gas-phase dissociative ionization e⁻ + InMe2(O2CH) → InMe2 + O2CH⁺ (rearranged) + 2 e⁻ by r2SCAN-D4//ωB97X-D3(BJ) (remark: not checked against measurements) → 0 K thermochemical threshold energy 12.17 eV
the gas-phase dissociative electron attachment e⁻ + Al(SiH3)Cl2 → Al(SiH3)Cl⁻ + Cl by CCSD(T)//ωB97X-D3(BJ) (remark: not checked against measurements) → 0 K thermochemical threshold energy 3.09 eV
gas-phase electron-impact dissociative ionization SnCl2(NH2)2 + e⁻ → Cl⁺ + SnCl(NH2)2 + 2e⁻ by ωB97M-V//ωB97X-D3(BJ) (remark: not checked against measurements) → 0 K thermochemical threshold energy 16.79 eV
gas-phase dissociative electron attachment e⁻ + CF3OCF=CF2 → CF2CFO⁻ + CF3, parent molecule: perfluoro(methyl vinyl ether) by B2GP-PLYP-D3(BJ)//ωB97X-D3(BJ) (remark: not checked against measurements) → 0 K thermochemical threshold energy 0.18 eV
gas-phase DEA channel AlH3(thf) + e⁻ → AlH2(thf)⁻ (weakly bound fragment complex) + H, thf: tetrahydrofuran by PBE0-D3(BJ)//ωB97X-D3(BJ) (remark: not checked against measurements) → 0 K thermochemical threshold energy 3.14 eV
the gas-phase dissociative ionization e⁻ + AlHCl → AlH⁺ + Cl + 2 e⁻ by CCSD(T)//ωB97X-D3(BJ) (remark: not checked against measurements) → 0 K thermochemical threshold energy 11.88 eV
gas-phase CO⁺ formation via e⁻ + Rh(CO)2 → Rh(CO) + CO⁺ + 2e⁻ by PBE0-D3(BJ)//ωB97X-D3(BJ) (remark: not checked against measurements) → 0 K thermochemical threshold energy 15.64 eV
gas-phase dissociative ionization e⁻ + InCl2(OSiMe3) → InCl(OSiMe3)⁺ + Cl + 2 e⁻ by PBE0-D3(BJ)//ωB97X-D3(BJ) (remark: not checked against measurements) → 0 K thermochemical threshold energy 11.13 eV
gas-phase dissociative electron attachment e⁻ + TiCl2(NEt2) → TiCl2 + NEt2⁻ by PBE0-D3(BJ)//ωB97X-D3(BJ) (remark: not checked against measurements) → 0 K thermochemical threshold energy 2.77 eV
gas-phase dissociative ionization e⁻ + BH2(iPr) → BH2 + iPr⁺ + 2 e⁻ by B2GP-PLYP-D3(BJ)//ωB97X-D3(BJ) (remark: not checked against measurements) → 0 K thermochemical threshold energy 11.40 eV
the gas-phase dissociative ionization e⁻ + ZnCl(OCH2CF3) → Zn(OCH2CF3)⁺ (rearranged) + Cl + 2 e⁻ by PBE0-D3(BJ)//ωB97X-D3(BJ) (remark: not checked against measurements) → 0 K thermochemical threshold energy 12.76 eV
electron-impact fragmentation of CFClI2 gas into the cation CFClI⁺ and the atomic anion I⁻ by B2GP-PLYP-D3(BJ)//ωB97X-D3(BJ) (remark: not checked against measurements) → 0 K thermochemical threshold energy 6.76 eV
dissociative attachment process e + RuBr2(CO)4 → Br⁻ + RuBr(CO)4 in the gas phase by PBE0-D3(BJ)//ωB97X-D3(BJ) (remark: not checked against measurements) → 0 K thermochemical threshold energy -0.65 eV
gas-phase W(CO)4⁺ production via e⁻ + W(CO)4(OH2) → W(CO)4⁺ + H2O + 2e⁻ by PBE0-D3(BJ)//ωB97X-D3(BJ) (remark: not checked against measurements) → 0 K thermochemical threshold energy 9.36 eV
gas-phase dissociative electron attachment e⁻ + SnCl2(NEtMe) → SnCl(NEtMe) + Cl⁻ by ωB97M-V//ωB97X-D3(BJ) (remark: not checked against measurements) → 0 K thermochemical threshold energy -1.33 eV
dissociative attachment process e + WCl2(NH2) → Cl + WCl(NH2)⁻ in the gas phase by B2GP-PLYP-D3(BJ)//ωB97X-D3(BJ) (remark: not checked against measurements) → 0 K thermochemical threshold energy 3.38 eV
dissociative ionization of gas-phase AlHF by electron impact to give AlF⁺ + H + 2e⁻ by B2GP-PLYP-D3(BJ)//ωB97X-D3(BJ) (remark: not checked against measurements) → 0 K thermochemical threshold energy 10.94 eV
the gas-phase dissociative ionization e⁻ + CoCl2(NH3) → CoCl2 + NH3⁺ + 2 e⁻ by CCSD(T)//ωB97X-D3(BJ) (remark: not checked against measurements) → 0 K thermochemical threshold energy 11.27 eV
gas-phase dissociative ionization e⁻ + SnEt2Cl → SnEt2 + Cl⁺ + 2 e⁻ by ωB97M-V//ωB97X-D3(BJ) (remark: not checked against measurements) → 0 K thermochemical threshold energy 16.08 eV
the gas-phase ion-pair formation e⁻ + RhCp(CO)(PMe3) → RhCp(CO)⁻ + PMe3⁺ + e⁻ by ωB97M-V//ωB97X-D3(BJ) (remark: not checked against measurements) → 0 K thermochemical threshold energy 8.82 eV
gas-phase dissociative electron attachment e⁻ + MgH(iPr) → MgH + iPr⁻ by B2GP-PLYP-D3(BJ)//ωB97X-D3(BJ) (remark: not checked against measurements) → 0 K thermochemical threshold energy 2.47 eV
gas-phase dissociative ionization e⁻ + MeNHNH2 → CH3NNH2 + H⁺ + 2 e⁻, parent molecule: methylhydrazine by PBE0-D3(BJ)//ωB97X-D3(BJ) → 0 K thermochemical threshold energy 16.77 eV
gas-phase dissociative ionization e⁻ + GaCl3(SMe2) → GaCl2(SMe2)⁺ + Cl + 2 e⁻ by r2SCAN-D4//ωB97X-D3(BJ) (remark: not checked against measurements) → 0 K thermochemical threshold energy 10.88 eV
the gas-phase dissociative electron attachment e⁻ + AlCl2(PH3) → AlCl(PH3)⁻ + Cl by CCSD(T)//ωB97X-D3(BJ) (remark: not checked against measurements) → 0 K thermochemical threshold energy 3.21 eV